Computed values

Compound  Symmetry  System  Functional  E(ε) − E(0) [meV per atom]  Shear stress τ [GPa]
InGa5As6  Pmm2  +4.5% shear strain between [001] and [100]  DFT (PBEsol)  7.384  2.220